First-principles data

Measurements on undoped ZnSiAs2 (chalcopyrite, I-42d) find a band gap of 1.74 eV (298 K, pseudodirect). We ran DD-RSH-CAM on Nb substituting for Zn in chalcopyrite ZnSiAs2 (I-42d) (1 in 10) and found that its calculated largest E_g near the Fermi energy is 0.579 eV, its calculated HOMO-LUMO gap is 0.579 eV, its net μ_spin per cell is 1 Bohr magnetons and its highest spin moment of any atom is 0.728 Bohr magnetons.

We ran r2SCANh on ordered GaSe0.75S0.25 (Pmn2_1) and found that its calculated largest E_g near the Fermi energy is 2.051 eV and its calculated HOMO-LUMO gap is 2.051 eV.